Computed values

clean Si(001)-(2×1), reaction GaCl3(g) → GaCl2* + Cl* (dissociative adsorption; the two halves go to the two atoms of one dimer) at whichever two nearby dimer atoms give the lowest path (bare Si and bare Si), 2.36 nm² cell by r2SCAN+rVV10 (remark: not checked against measurements) → reaction energy from separated reactants to product -2.95 eV
silicon carbide (space group No. 186), 4H polytype, in tension along [2-1-13], other stresses relaxed by RPBE (remark: not checked against measurements) → nominal tensile strain at the stress maximum 16.1 %
gaseous TiCpMe, name: (cyclopentadienyl)(methyl)titanium by B2GP-PLYP-D3(BJ)//ωB97X-D3(BJ) (remark: the singlet is spin-contaminated, so the true gap is probably about twice this) → ΔE(triplet → singlet) excluding zero-point energy 0.35 eV
rutile SnO2 (space group P42/mnm), interstitial H, charge +1, atom: Sn with 6 O at 2.02 to 2.21 Å, 2.6 Å from the defect by r2SCAN meta-GGA → Sn Bader charge q (ground state) 2.56 e, change in Sn Bader charge relative to the perfect crystal -0.02 e
vacuum-separated HfO$_{2}$ (101) slab containing 8 cation planes and constructed from the non-centrosymmetric orthorhombic structure (space group Pca2_1), polar axis c, at -3% biaxial strain, bare, faces named by its polarization as cut by r2SCAN+rVV10 (remark: not checked against measurements) → ΔE$_{bulk}$ of the parent crystal at the same strain vs. the strain-free m-phase (P21/c) 128.6 meV per cation
AlCl3 adsorbed on Si0.5Ge0.5(100)-(2×1), with one H on each dimer atom, coverage 0.82 per nm², intact by r2SCAN+rVV10 (remark: one random arrangement of the alloy) → shortest adsorbate–surface Al–H distance 1.80 angstrom, largest change in Al-Cl bond length on adsorption 0.045 angstrom
O + Pt system (two neutral atoms in free space), lowest electronic state found, relative to the separate atoms by scalar-relativistic ωB97M-V (remark: not checked against measurements) → interaction energy at a separation of 0.2 Å 9730.3 eV, interaction energy at a separation of 0.25 Å 6005.8 eV, interaction energy at a separation of 0.3 Å 3889.1 eV, interaction energy at a separation of 0.35 Å 2597.7 eV, interaction energy at a separation of 0.4 Å 1800.2 eV, interaction energy at a separation of 0.45 Å 1286.7 eV
BH2 adsorbed on Rh(111) precovered with 4.0 Cl per nm², 1.01 nm² cell by RPBE//rev-vdW-DF2 (remark: the same calculation in rev-vdW-DF2 missed its lab check on clean surfaces) → E$_{form}$ using BH$_{3}$ gas and H$_{2}$ gas as references -1.51 eV, ΔE$_{ads}$ relative to the clean surface (positive = weaker adsorption) 0.32 eV
gas-phase reaction Hf(CH3)2Cp2 + cyclo[OSiH2OSiH2OSiH2OSiH2] → Hf(OSiH2OSiH2OSiH2OSiH2CH3)(CH3)Cp2, second reactant: a molecular model of a siloxane ring of four Si; surface modeled: silica by ωB97X-D3(BJ) → 298 K reaction entropy at 1 bar -178.3 J/(mol K), zero-point energy correction to the reaction enthalpy 6.0 kJ mol⁻¹
tetragonal (P42/nmc) Hf0.5Zr0.5O2 with Al on 6.25% of the cation sites, Sc on 6.25% of the cation sites and compensating vacancies on 3.12% of the O sites, stress-free, one quasi-random Hf14Zr14Al2Sc2O62 cell by r2SCAN+rVV10 (remark: this method missed its lab check; a more distorted form of the stress-free polar phase is lower; the tetragonal cell is distorted, and is tetragonal only on average) → energy above the polar orthorhombic phase (Pca2_1) -27.3 meV per formula unit
gas-phase dissociative ionization e⁻ + ZnMe(OEt) → ZnMe⁺ + OEt + 2 e⁻ by B2GP-PLYP-D3(BJ)//ωB97X-D3(BJ) (remark: not checked against measurements; a structure keeps a stray imaginary mode) → thermochemical threshold at 0 K 10.97 eV
reduced-density amorphous InGaZnO$_{4}$ (ρ = 5.24 g cm⁻³), Ga atom (bonded to 4 O at 1.81 to 1.85 Å) (the lower in coupling of 2 such), defect-free, quenched sample 8 by LAK on r2SCAN geometries (remark: such values missed their lab check; a learned potential made the glass) → gallium-71 quadrupolar coupling C_Q -7.6 MHz
tetragonal lead titanate, C replacing Ti (C$_\text{Ti}$), with the pure elements as reservoirs by r2SCAN with HSE06 band edges (remark: not checked against measurements) → formation energy ΔE$_{f}$ with the Fermi level at the center of the bandgap 6.96 eV, energetically most favorable charge state, Fermi level halfway between VBM and CBM 0.00 e
B4 zinc oxide, vacancy-Ag pair (Va$_\text{O}$–Ag$_\text{Zn}$), charge -1, atom: Ag with 3 O at 2.36 Å and 3 Zn at 2.55 to 2.56 Å, part of the defect by PBEsol ΔSCF on r2SCAN geometries (remark: such values missed their lab check, which had only other elements) → Ag 3d BE shift referenced to the silver-on-zinc defect with charge -1 1.17 eV
gaseous Ru(OH)3⁺, triplet, cation of: trihydroxoruthenium by ωB97X-D3(BJ) → ZPE 1.102 eV, lowest normal-mode frequency (harmonic) 165 1/cm, highest normal-mode frequency (harmonic) 3751 1/cm
pristine Ru(0001), surface Ru atom (bonded to 9 Ru, and to W of the adsorbate; level with the adsorbate-free surface's top heavy atom) beside reacted W(NtBu)2(NMe2)2 (split into C10H24N3W (on Ru) and C2H6N (on Ru)), coverage 0.63 per nm² by r2SCAN+rVV10 (remark: other products may be lower) → shortest Ru–Ru bond 2.58 angstrom, longest Ru–Ru bond 2.81 angstrom, Ru–W bond length to the adsorbate 2.53 angstrom
monoclinic P21/c Hf$_{0.5}$Zr$_{0.5}$O$_{2}$ doped with 6.25% Si on the cation sites, clamped to the polar phase's (111) plane at +2% biaxial strain, in its own lowest orientation, one quasi-random Hf15Zr15Si2O64 cell by GGA-PBEsol (remark: not checked against measurements) → mean strain-clamped static permittivity, electronic plus ionic 20.3, clamped static out-of-plane κ for a long axis about 55° and a 2-fold axis about 55° to the film normal, the normal lying in the obtuse angle 21.0, ε$_{∞}$ (mean) 5.18, smallest eigenvalue of the static ε$_{r}$ tensor at zero strain change 16.7, second-largest principal static permittivity at constant strain 21.8, ε$_{max}$^S (static, largest principal value) 22.5
OH⁺ + Se(OH) + 2e⁻ fragmentation channel of gas-phase Se(OH)$_{2}$ under electron impact by B2GP-PLYP-D3(BJ)//ωB97X-D3(BJ) (remark: not checked against measurements) → thermochemical threshold at 0 K 15.74 eV
amorphous gallium zinc oxide with an atomic Ga:Zn ratio of 1:2, O vacancy (charge +1; the missing O was bonded to 4 Zn; nearest metals Zn at 1.8 Å, Zn at 2.2 Å, Zn at 2.2 Å, Zn at 2.5 Å and Zn at 3.3 Å) by HSE06 on r2SCAN geometries (remark: not checked against measurements; a learned potential made the glass; it may ionize in a larger cell; this form is never the stable one in HSE06) → second-moment width √M$_{2}$ of the full In, Ga and H ESR hyperfine envelope 4.5 mT, overall ESR hyperfine broadening from In, Ga and H nuclei (standard deviation σ, single dominant nucleus excluded) 2.5 mT, normalized participation ratio of the spin density (~160-atom cell) 0.076
Gd-substituted polar orthorhombic Hf$_{0.5}$Zr$_{0.5}$O$_{2}$ with Gd on 6.25% of cation sites and 1.56% of the O sites vacant to compensate it, (001) film at -2% biaxial strain, one quasi-random Hf15Zr15Gd2O63 cell, lowest unconstrained path found for polarization reversal in 32 formula units by HSE06 on r2SCAN+rVV10 geometries (remark: 4f levels left out) → theoretical band-gap energy (at the transition state) 5.13 eV
amorphous mixed oxide of indium, gallium and zinc in the atomic proportions 2:3:1, Zn atom (neighbours O at 1.94, 1.94 and 1.96 Å; nearest metal Zn at 2.57 Å; 1.88 Å from the defect) at an O vacancy (charge +1; the missing O was bonded to 1 In, 1 Ga and 2 Zn; nearest metals Zn at 1.9 Å, Zn at 1.9 Å, Ga at 2.0 Å, In at 2.4 Å and In at 3.3 Å) by HSE06 on r2SCAN geometries (remark: a learned potential made the glass; the structure isn't a minimum in HSE06; this form is never the stable one in HSE06) → s-like net spin within the atom's PAW radius 0.055 electrons, atomic p spin population (PAW sphere) 0.060 electrons, d-projected spin population within the atomic PAW sphere 0.009 electrons
SiI$_{2}$CH$_{2}$CHCH$_{2}$* → CH$_{2}$CHCH$_{2}$* + SiI$_{2}$* on Si-terminated CoSi$_{2}$(111) by rev-vdW-DF2 → r(C···Si) of the scissile bond in the transition structure 2.70 angstrom, magnitude of the TS imaginary frequency with the slab atoms held fixed 140 1/cm, Bader charge on the adsorbate in the transition state (net) -0.44 e, ZPE correction to the forward barrier -0.01 eV
B3 aluminum antimonide, Mo at an interstitial site (Mo$_\text{i}$) by HSE06 hybrid DFT (remark: a lower state may be missing; spin-orbit coupling matters here, and is left out; less sure for a partly filled d or f shell; this method missed its lab check) → (0/+) defect level above the top of the valence band 0.53 eV, (0/+) defect level below the bottom of the conduction band 1.23 eV
amorphous SiO2 with 4.1 OH per nm², SnCl4 adsorbed, 1.45 nm² cell by HSE06-D3(BJ)//r2SCAN+rVV10 (remark: not checked against measurements; one patch of a glass that a learned potential made; the slab has a lower form) → molecular ΔE$_{ads}$ (negative for binding) -0.83 eV